DFT results

Hf2SnSTeSe4 (P1) / DFT-PBEsol (remark: doubtful: it includes the strain energy of another functional's geometry) / ΔE_mix vs. Cm Hf2SnSSe5 and Cm Hf2SnSTe5 5.456 meV per atom